SiH3SiH2SiH2 adsorbed on the Si-terminated TaSi2(10-12) surface pre-covered by 9.2 Cl nm⁻², in-plane cell area 1.53 nm²; rev-vdW-DF2 (remark: the surface itself rearranges; the layer rearranges into a higher form than its reference, and a lower one may exist; the layer has a lower arrangement that the search missed; may include a further rebuilding of the surface; the layer is metastable); nearest-neighbor distance from adsorbate Si to surface Si: 2.31 Å; minimum adsorbate–surface Si–Ta distance: 2.92 Å; minimum adsorbate–surface H–Ta distance: 1.93 Å; minimum adsorbate–surface H–Si distance: 1.80 Å; longest Si-H bond length in the adsorbate: 1.64 Å; max. Si-Si bond length (adsorbate): 2.39 Å
dangling bond on a Si atom bonded to three N, with H added, near the interface of Si3N4 on the polar orientations of Al0.25Ga0.75N, Si3N4/Al0.25Ga0.75N interface #2 (N-polar, (000-1)), 1.0 Å on the amorphous Si3N4 side; r2SCAN meta-GGA (remark: one site in one model; shallow levels aren't counted; a lower structure may be missing; a form with H as a separate proton is probably lower); equilibrium defect charge state across the full band gap of Al0.25Ga0.75N: 0.00 e
the aqueous equilibrium [WO4]²⁻ + C6H6O3 ⇌ [WO3(C6H5O3)(OH)]²⁻, ligand, in any protonation state: maltolate; PBE0-D3(BJ)/SMD//B3LYP-D4 with no outer waters (remark: not checked against measurements, and ωB97M-V/SMD's mean absolute error on binding constants is 9.3 log units); log10 equilibrium constant (25 °C): -3.8
H_i near the interfaces of the Hf0.5Zr0.5O2/SiO2/Si(001) stack, SiO2/Si(001) interface 1 (upper Si face), 1.3 Å into the a-SiO2, bound to 1 Si in the +1 charge state and 1 Si in the -1 state; TASK (remark: one site in one model; its rebonding leaves an atom further out short of a bond; not converged with the cell's size; the same calculation in HSE06 missed its lab check); defect level (+1/0) above EV of silicon: 0.24 eV
fully hydrogen-passivated diamond(111) surface, one H on every top C, O atom (in ClMoO2; bonded to Mo; one of 2 alike) of the adsorbed product of the step C-H* + MoO2Cl2 → C-MoO2Cl* + HCl, surface concentration Γ = 1.14 nm⁻²; HSE06 ΔSCF on r2SCAN+rVV10 geometries (remark: not checked against measurements; the product may have lower forms; less sure, as electrons probably drifted into a level that the hole pulls down); O 1s core-electron binding energy shift (ΔCEBE) relative to O bound to Mo in an isolated MoO2Cl2 molecule: -3.33 eV
OH-terminated MgO(111) (initial bridging hydroxyl density 13.1 nm⁻²) with 13.1 OH/nm² exchanged for F, reaction OH(surface) + HF(g) → F(surface) + H2O(g), surface area of 0.92 nm² per cell; r2SCAN+rVV10 (remark: not checked against measurements); mean energy change of the reaction on going from zero to this coverage: -0.68 eV; coverage-averaged reaction energy, 9.8 nm⁻² → this coverage: -0.44 eV
gallium arsenide (F-43m, No. 216), Ni_Ga at the As core of the vacancy-type Frank partial, b = 1/3⟨111⟩, line direction ⟨110⟩, stacking fault on (111), lowest-energy core structure found, one defect per 16.0 Å of dislocation line; HSE06 on r2SCAN geometries (remark: the same calculation in r2SCAN missed its lab check in Si); segregation energy to the dislocation for charge state 0, sign chosen so that positive means attraction: 0.97 eV
aqueous cleavage of the Si-O bond of Si(OH)2-O in the ring Si(OH)2O(SiH2O)4 (a cluster model of SiO2) by HF with H3PO4, with 3 extra water molecules treated explicitly, 1 mol L⁻¹ preassembled etchant, via an associative pathway; ωB97M-V/C-PCM//B3LYP-D4 (remark: this method missed its lab check); largest free energy barrier at 25 °C measured from the reactants or any preceding minimum: 46.9 kJ mol⁻¹; log10 of the reaction rate per bond in 1/s from the Eyring equation at 25 °C with the preassociated etchant complex at 1 M: 4.6
AlN(0001) with 0.75 F per top-layer Al atom, reacted ZnEt2 (split into C2H5Zn (on F) and C2H5 (on Al)), surface concentration Γ = 1.00 nm⁻²; r2SCAN on r2SCAN+rVV10 geometries (remark: the slab has an unscreened polarization field; other products may be lower); adsorbate-induced VL shift vs. the surface before adsorption: 0.45 eV
extra Ge atom in amorphous hydrogenated SiC (SiC:H) containing 42% H, charge state 0, averaged over cells; r2SCAN meta-GGA (remark: the glass is a bond-switching model); net spin moment at the migration saddle point: 0.0 μ_B; Ge nearest-neighbor distance at the top of the migration barrier: 1.87 Å; strain energy of the amorphous host at the migration saddle point: 0.94 eV
Al(iPr-amd)Cl2 adsorbed on Al/Cu-terminated η2-CuAl(001) (axes b < c < a), iPr-amd: N,N'-diisopropylacetamidinate; rev-vdW-DF2 (remark: this method missed its lab check on binding energies); adsorption free energy in the harmonic approximation at 200 °C and 10 Pa: -0.16 eV; adsorption free energy in the harmonic approximation at 300 °C and 10 Pa: 0.16 eV; adsorption free energy in the harmonic approximation at 400 °C and 10 Pa: 0.47 eV
H interstitial near the interface between HfO2/SiO2 and Si0.75Ge0.25(001) strained to Si, 0.6 Å into the Si0.75Ge0.25 from interface 1, the upper (001) face of Si0.75Ge0.25 against SiO2, bonded to 2 Si at charge +1, bonded to 1 Si at charge -1; r2SCAN meta-GGA (remark: one site in one model; its rebonding leaves an atom further out short of a bond; the same calculation in HSE06 missed its lab check); U_eff (q = 0): -0.38 eV